Simulation summary

## L12 TiCo3 [Pm-3m]
PBEsol, from the elastic constants results
longitudinal sound speed of a polycrystal: 6.75 km/s
shear sound speed of a polycrystal: 3.66 km/s
Debye temperature from the elastic constants: 538 K